Within transition-state theory on HSE06-D3(BJ)//r2SCAN+rVV10, the reaction [C4H9S]* + Hf(NMe2)4 → NMe2* + [C4H9S]Hf(NMe2)3 (Hf(NMe2)4 = tetrakis(dimethylamido)hafnium) at a full inhibitor layer of butanethiol (bound by BuSH + OH* → C4H9S* + H2O; 2.7 per nm²) on amorphous TiO2 with 4.1 OH/nm² (1.46 nm² supercell, gas pressure 10 Pa) (remark: not checked against measurements; no saddle was found; one patch of a glass that a learned potential made; the products lie above the transition state; with estimated vibrations) is found to have a log10 of the reaction probability at 250 °C of -3.1.

Within RPBE//rev-vdW-DF2, splitting of chemisorbed CNH2 into adsorbed CNH and a hydrogen adatom on Si-terminated CoSi2(111) is found to have a forward activation barrier from the adsorbed reactant of 1.23 eV.

the reaction Cu(hfac)2* → Cu(CF3C(O)CC(CF3)O)(hfac)* + H* on Al-terminated θ-CuAl2(001) precovered with 0.5 hfac per nm² (1.83 nm² cell, hfac: hexafluoroacetylacetonate) was studied in harmonic transition-state theory on rev-vdW-DF2 (remark: this method missed its lab check on clean surfaces' barriers; an adsorbed state may be short-lived; it may split as it lands; the surface itself rearranges; may be too fast, as any rise to the separated fragments isn't counted), where its log10(k1/s⁻¹), forward step, T = 200 °C equals -10.9, its log10(k1/s⁻¹), forward step, T = 300 °C equals -6.6 and its log10(k1/s⁻¹), forward step, T = 400 °C equals -3.6.

A Nb atom occupying a Si lattice site (Nb_Si) in beta-carborundum (N_defect = 1e20 cm^-3, charge state +1, free-carrier scattering omitted) was studied in PBEsol (partly with r2SCAN force constants) + T-matrix and Boltzmann transport (remark: the same calculation in r2SCAN missed its lab check on dopants that give free carriers; may not be converged in the phonon mesh; from a small supercell, whose images affect the defect strongly), where its κL (300 K, defect mass perturbation only) equals 217 W/(m K).